Computed values

At the r2SCAN meta-GGA level, Ta$_3$V$_2$Si (space group #65) shows a DOS within ~0.4 eV of E$_F$ of 0.909 states/eV per atom and a mixing energy relative to V$_5$Si and Ta$_5$Si in the Cmmm structure of 19.41 meV/atom. At the DFT (PBEsol) level, a Ge$_{\mathrm{Sn}}$ center (site 2 of 2) in CdSn$_3$Se$_4$ (space group #123) (on 1 of 12 sublattice sites) shows a DOS within ~0.4 eV of E$_F$ of 0.141 states/eV per atom. At the HSEsol level, a Li$_{\mathrm{Ti}}$ center in A15 Ti$_3$Ir (on 1 of 24 sublattice sites) shows a DOS within ~0.4 eV of E$_F$ of 0.846 states/eV per atom. According to HSEsol, a v$_{\mathrm{Ba}}^{0}$ center in BaIr (space group #194) (32-atom simulation cell) (remark: doubtful) has a DOS within ~0.4 eV of E$_F$ of 0.480 states/eV per atom. At the HSEsol level, YNi$_4$Sb$_2$ (space group #136) shows a DOS within ~0.4 eV of E$_F$ of 0.495 states/eV per atom. According to r2SCAN meta-GGA, a v$_{\mathrm{Si}}^{0}$ center (4-fold site) in Y$_3$Pd$_2$Si$_3$ (space group #11) (32-atom simulation cell) has a DOS within ~0.4 eV of E$_F$ of 0.417 states/eV per atom. According to DFT (PBEsol), a v$_{\mathrm{Sn}}^{0}$ center (5-fold site) in Au$_6$InSn$_3$ (space group #36) (40-atom simulation cell) has a DOS within ~0.4 eV of E$_F$ of 0.367 states/eV per atom. According to r2SCAN+SOC, BaCaAg$_2$Zn$_2$ (space group #12) has a DOS within ~0.4 eV of E$_F$ of 0.619 states/eV per atom.